Relaxed structures from a DFT study of the reaction O-H* + InMe3 → O-InMe2* + CH4 (first ligand exchange) on GaN(0001), with OH on three in four of the top Ga atoms and H2O on the rest

They can include metastable forms and reference structures, such as a clean host or a free molecule. Learned potentials proposed many of the starting structures, and made any amorphous part.

A slab (C2Ga48H29InN48O12), relaxed in r2SCAN+rVV10 with the first 57 atoms held:
140
Lattice="11.0056 0 0 -5.5028 9.5311 0 0 0 27.5" pbc="T T F"
H 1.828 0.011 6
H -0.904 1.588 6.001
H 1.827 3.166 6.001
H 7.331 3.188 6
H 4.599 4.765 6.001
H 7.33 6.343 6
H 1.828 6.365 6.001
H -0.904 7.942 6.001
H 1.828 9.52 6.001
N 7.339 0.003 7.021
N 4.586 1.588 6.954
N 10.085 1.588 7.021
N 1.836 3.18 7.021
N 7.339 3.174 7.02
N -0.917 4.766 6.954
N 4.582 4.765 7.021
N -3.667 6.357 7.02
N 1.836 6.351 7.021
N -0.921 7.942 7.021
N 4.586 7.943 6.954
N -3.667 9.528 7.02
Ga 3.708 0.068 7.604
Ga 0.917 1.588 7.64
Ga 6.341 1.589 7.604
Ga 3.708 3.109 7.604
Ga -1.795 3.245 7.604
Ga 0.839 4.766 7.604
Ga 6.42 4.765 7.64
Ga -1.795 6.286 7.604
Ga 3.708 6.422 7.604
Ga 0.917 7.943 7.641
Ga 6.342 7.943 7.604
Ga 3.708 9.463 7.603
N 3.668 0 9.56
N 9.171 0 9.56
N 0.917 1.589 9.56
N 6.42 1.589 9.56
N -1.834 3.177 9.56
N 3.668 3.177 9.56
N 0.917 4.766 9.56
N 6.42 4.766 9.56
N -1.834 6.354 9.56
N 3.668 6.354 9.56
N -4.586 7.943 9.56
N 0.917 7.943 9.56
Ga 1.834 0 10.198
Ga 7.337 0 10.198
Ga -0.917 1.589 10.198
Ga 4.586 1.589 10.198
Ga 1.834 3.177 10.198
Ga 7.337 3.177 10.198
Ga -0.917 4.766 10.198
Ga 4.586 4.766 10.198
Ga -3.669 6.354 10.198
Ga 1.834 6.354 10.198
Ga -0.917 7.943 10.198
Ga 4.586 7.943 10.198
N 7.331 0.001 12.146
N -0.911 1.603 12.134
N 4.586 1.589 12.148
N 1.838 3.173 12.142
N -0.919 4.771 12.142
N 4.587 4.77 12.142
N 7.339 6.344 12.138
N 1.831 6.352 12.14
N -0.908 7.942 12.137
N 4.58 7.951 12.14
N -3.668 9.521 12.131
N 7.332 3.17 12.15
Ga 9.17 0.022 12.774
Ga 0.922 1.575 12.776
Ga 6.413 1.584 12.817
Ga -1.835 3.188 12.796
Ga 3.675 3.179 12.788
Ga 0.912 4.763 12.787
Ga 6.419 4.762 12.795
Ga -1.83 6.361 12.793
Ga 3.663 6.36 12.781
Ga 0.921 7.938 12.803
Ga 6.42 7.931 12.771
Ga -1.833 9.525 12.784
N 9.183 0.048 14.712
N 0.94 1.56 14.708
N -1.836 3.198 14.739
N 3.678 3.194 14.742
N 0.917 4.748 14.734
N 6.413 4.757 14.736
N -1.836 6.37 14.733
N 3.667 6.377 14.726
N 0.93 7.928 14.742
N 6.411 7.914 14.713
N -1.841 9.518 14.715
N 6.401 1.574 14.788
Ga 1.839 3.164 15.289
Ga 4.581 7.97 15.273
Ga -0.889 1.627 15.366
Ga 4.548 1.579 15.393
Ga 7.334 3.175 15.38
Ga -0.914 4.787 15.397
Ga 4.59 4.79 15.369
Ga 1.836 6.339 15.396
Ga 7.339 6.332 15.359
Ga -0.911 7.951 15.391
Ga -3.661 9.491 15.358
Ga 1.849 9.515 15.379
O 4.137 1.555 17.2
O -0.552 1.821 17.181
O 1.832 2.896 17.212
O 7.355 3.381 17.208
O 4.486 4.92 17.218
O -0.728 5.003 17.208
O 2.047 6.17 17.209
O 7.34 6.232 17.226
O -0.817 8.251 17.204
O 4.508 8.261 17.191
O -3.93 9.136 17.16
O 2.187 9.455 17.201
H 2.642 2.347 17.434
H 0.956 2.411 17.396
H 3.633 5.375 17.432
H 3.646 8.771 17.383
H 4.358 0.672 17.545
H -3.667 7.157 17.538
H 5.302 8.776 17.478
H -1.183 2.429 17.587
H -1.602 5.138 17.599
H 1.281 5.702 17.576
H 2.212 0.029 17.741
H 7.165 2.555 17.671
H -0.67 7.422 17.676
H 1.492 8.955 17.65
In 6.054 5.052 18.741
H 5.54 2.432 19.256
H 6.333 7.742 19.467
H 4.672 7.196 19.723
C 6.092 3.177 19.829
C 5.721 6.914 19.828
H 7.113 2.829 19.993
H 5.614 3.308 20.8
H 5.936 6.762 20.887

A slab (C2Ga48H29InN48O12), relaxed in r2SCAN+rVV10 with the first 57 atoms held:
140
Lattice="11.0056 0 0 -5.5028 9.5311 0 0 0 27.5" pbc="T T F"
H 1.828 0.011 6
H -0.904 1.588 6.001
H 1.827 3.166 6.001
H 7.331 3.188 6
H 4.599 4.765 6.001
H 7.33 6.343 6
H 1.828 6.365 6.001
H -0.904 7.942 6.001
H 1.828 9.52 6.001
N 7.339 0.003 7.021
N 4.586 1.588 6.954
N 10.085 1.588 7.021
N 1.836 3.18 7.021
N 7.339 3.174 7.02
N -0.917 4.766 6.954
N 4.582 4.765 7.021
N -3.667 6.357 7.02
N 1.836 6.351 7.021
N -0.921 7.942 7.021
N 4.586 7.942 6.954
N -3.667 9.528 7.02
Ga 3.708 0.068 7.604
Ga 0.917 1.588 7.64
Ga 6.341 1.589 7.604
Ga 3.708 3.109 7.604
Ga -1.795 3.245 7.604
Ga 0.839 4.766 7.604
Ga 6.42 4.765 7.64
Ga -1.795 6.286 7.604
Ga 3.708 6.422 7.604
Ga 0.917 7.942 7.64
Ga 6.342 7.943 7.604
Ga 3.708 9.463 7.604
N 3.668 0 9.56
N 9.171 0 9.56
N 0.917 1.588 9.56
N 6.42 1.588 9.56
N -1.834 3.177 9.56
N 3.668 3.177 9.56
N 0.917 4.766 9.56
N 6.42 4.766 9.56
N -1.834 6.354 9.56
N 3.668 6.354 9.56
N -4.586 7.943 9.56
N 0.917 7.943 9.56
Ga 1.834 0 10.198
Ga 7.337 0 10.198
Ga -0.917 1.588 10.198
Ga 4.586 1.588 10.198
Ga 1.834 3.177 10.198
Ga 7.337 3.177 10.198
Ga -0.917 4.766 10.198
Ga 4.586 4.766 10.198
Ga -3.668 6.354 10.198
Ga 1.834 6.354 10.198
Ga -0.917 7.943 10.198
Ga 4.586 7.943 10.198
N 1.832 0.001 12.137
N -0.912 1.602 12.135
N 4.588 1.59 12.15
N 1.837 3.174 12.143
N 7.338 3.165 12.143
N -0.913 4.775 12.145
N 4.59 4.766 12.142
N 7.337 6.341 12.133
N 1.826 6.351 12.142
N -0.914 7.947 12.142
N 4.583 7.952 12.135
N 1.826 9.523 12.144
Ga 3.666 0.002 12.793
Ga 9.167 0.019 12.766
Ga 0.918 1.589 12.79
Ga 6.42 1.579 12.81
Ga -1.831 3.191 12.791
Ga 3.67 3.176 12.791
Ga 0.917 4.758 12.803
Ga 6.429 4.752 12.788
Ga -1.836 6.363 12.793
Ga 3.662 6.361 12.76
Ga 0.913 7.935 12.813
Ga 6.425 7.933 12.764
N 3.65 0.008 14.733
N 9.179 0.034 14.702
N 0.922 1.589 14.732
N -1.826 3.2 14.731
N 3.677 3.192 14.749
N 6.43 4.733 14.729
N -1.852 6.374 14.729
N 3.672 6.374 14.702
N 6.418 7.919 14.698
N 6.422 1.56 14.765
N 0.923 4.746 14.754
N 0.913 7.919 14.762
Ga -0.904 1.616 15.347
Ga 4.599 4.783 15.285
Ga 4.589 7.965 15.251
Ga 4.58 1.582 15.387
Ga 1.841 3.167 15.388
Ga 7.355 3.15 15.398
Ga -0.926 4.795 15.382
Ga 1.844 6.334 15.393
Ga 7.33 6.342 15.377
Ga -0.937 7.954 15.399
Ga -3.684 9.518 15.354
Ga 1.851 9.504 15.392
O 4.432 1.686 17.218
O -0.888 1.755 17.219
O 7.615 3.075 17.216
O 4.642 5.077 17.2
O -0.89 5.21 17.164
O 2.217 6.169 17.194
O 6.989 6.298 17.198
O -1.005 8.195 17.215
O 4.558 8.175 17.179
O 2.214 9.315 17.197
O -4.099 9.458 17.155
O 2.01 2.989 17.254
H 2.891 2.552 17.396
H 3.791 5.562 17.429
H 5.475 5.619 17.396
H 3.691 8.677 17.376
H 5.376 8.72 17.384
H 9.239 2.123 17.469
H 4.449 0.789 17.588
H 1.504 5.691 17.637
H 7.621 5.699 17.622
H -0.981 7.326 17.642
H 1.536 8.783 17.632
H -3.478 8.888 17.63
H 6.866 2.657 17.66
H -0.935 4.467 17.775
In 0.668 2.135 18.765
H -1.472 3.774 19.544
H 2.722 0.539 19.591
H 0.03 4.715 19.667
C -0.411 3.727 19.804
H -4.31 9.239 19.925
C 1.705 0.67 19.964
H -0.35 3.48 20.866
H 1.747 1.003 21.001

A slab (C2Ga48H29InN48O12), relaxed in r2SCAN+rVV10 with the first 57 atoms held:
140
Lattice="11.0056 0 0 -5.5028 9.5311 0 0 0 27.5" pbc="T T F"
H 1.828 0.011 6
H -0.904 1.588 6.001
H 1.827 3.166 6.001
H 7.331 3.188 6
H 4.599 4.765 6.001
H 7.33 6.343 6
H 1.828 6.365 6.001
H -0.904 7.942 6.001
H 1.828 9.52 6.001
N 7.339 0.003 7.021
N 4.586 1.588 6.954
N 10.085 1.588 7.021
N 1.836 3.18 7.021
N 7.339 3.174 7.02
N -0.917 4.766 6.954
N 4.582 4.765 7.021
N -3.667 6.357 7.02
N 1.836 6.351 7.021
N -0.921 7.942 7.021
N 4.586 7.943 6.954
N -3.667 9.528 7.02
Ga 3.708 0.068 7.604
Ga 0.917 1.588 7.64
Ga 6.341 1.589 7.604
Ga 3.708 3.109 7.604
Ga -1.795 3.245 7.604
Ga 0.839 4.766 7.604
Ga 6.42 4.765 7.64
Ga -1.795 6.286 7.604
Ga 3.708 6.422 7.604
Ga 0.917 7.943 7.641
Ga 6.342 7.943 7.604
Ga 3.708 9.463 7.603
N 3.668 0 9.56
N 9.171 0 9.56
N 0.917 1.589 9.56
N 6.42 1.589 9.56
N -1.834 3.177 9.56
N 3.668 3.177 9.56
N 0.917 4.766 9.56
N 6.42 4.766 9.56
N -1.834 6.354 9.56
N 3.668 6.354 9.56
N -4.586 7.943 9.56
N 0.917 7.943 9.56
Ga 1.834 0 10.198
Ga 7.337 0 10.198
Ga -0.917 1.589 10.198
Ga 4.586 1.589 10.198
Ga 1.834 3.177 10.198
Ga 7.337 3.177 10.198
Ga -0.917 4.766 10.198
Ga 4.586 4.766 10.198
Ga -3.669 6.354 10.198
Ga 1.834 6.354 10.198
Ga -0.917 7.943 10.198
Ga 4.586 7.943 10.198
N 1.826 0.008 12.145
N -0.906 1.589 12.142
N 4.585 1.594 12.137
N 7.336 3.164 12.131
N -0.911 4.764 12.142
N 4.585 4.778 12.143
N 7.339 6.349 12.131
N 4.58 7.94 12.144
N -0.914 7.952 12.13
N 1.831 9.524 12.136
N 1.832 3.174 12.154
N 1.834 6.349 12.155
Ga 3.666 0.008 12.781
Ga 9.168 0.006 12.781
Ga 0.917 1.591 12.825
Ga 6.415 1.577 12.793
Ga 3.675 3.184 12.788
Ga 9.17 3.174 12.783
Ga 0.915 4.761 12.807
Ga 6.426 4.75 12.768
Ga -1.825 6.361 12.763
Ga 3.667 6.36 12.812
Ga 0.913 7.942 12.795
Ga 6.418 7.94 12.767
N 3.662 0.016 14.712
N 9.168 0.01 14.711
N 6.41 1.566 14.735
N 3.688 3.204 14.725
N 9.167 3.177 14.713
N 6.442 4.743 14.693
N -1.826 6.374 14.695
N 0.901 7.936 14.73
N 6.42 7.928 14.71
N 0.923 1.597 14.796
N 0.905 4.758 14.778
N 3.663 6.375 14.797
Ga -0.955 4.773 15.349
Ga -3.655 6.342 15.259
Ga 4.595 7.983 15.34
Ga 4.578 1.597 15.375
Ga 10.073 1.604 15.399
Ga 1.863 3.192 15.388
Ga 7.341 3.151 15.373
Ga 4.622 4.773 15.368
Ga 1.803 6.361 15.381
Ga -0.931 7.967 15.373
Ga -3.65 9.524 15.372
Ga 1.829 9.52 15.38
O 5.113 4.897 17.143
O 9.943 1.578 17.228
O 4.395 1.715 17.204
O 7.461 2.948 17.197
O 2.189 3.392 17.228
O -1.269 4.984 17.161
O 7.377 6.117 17.181
O -1.225 8.14 17.179
O 4.906 8.381 17.213
O 1.926 9.15 17.179
O -3.793 9.288 17.203
O 1.666 6.416 17.252
H 5.933 8.679 17.328
H 2.935 2.775 17.437
H -2.781 5.592 17.361
H 6.548 5.567 17.379
H 4.426 9.219 17.434
H 9.071 1.946 17.462
H 1.745 7.362 17.517
H -3.025 8.761 17.494
H 4.364 0.824 17.582
H 6.574 2.935 17.583
H -1.261 4.141 17.631
H 7.297 0.393 17.735
H -0.914 7.365 17.663
H 4.425 5.058 17.796
In 1.768 4.853 18.805
H -0.357 3.266 19.332
H 4.085 6.289 19.368
C -0.023 4.195 19.797
H 4.346 4.584 19.821
H -0.814 4.94 19.751
C 3.621 5.4 19.799
H 0.218 3.994 20.841
H 3.356 5.63 20.833
